crystal, case, method, d(Al–As) at the TS (bond formed) [Å], d(C–As) at the TS (bond formed) [Å], TS bond length of the Al–C bond that is cleaved [Å], lower bound on the imaginary frequency of the transition state [1/cm]
clean InAs(111)B-2×2, "reaction Al(CH3)3(g) → Al(CH3)2* + CH3* (dissociative adsorption) at two atoms of one trimer (bare As and bare As), 1.92 nm² cell", r²SCAN+rVV10, 2.56, 2.25, 2.25, 91